{"formula": "monoclinic Cu5Au5Al2", "sg": "C2/m, no. 12", "xc": "r2SCAN", "ρ × λ (worst axis) [×10⁻¹⁶ Ω m²]": 10.6}
{"formula": "rhombohedral Li8IrO6", "sg": "R-3, no. 148", "xc": "GW (G0W0@HSE06)", "theoretical E_gap [eV]": 2.60}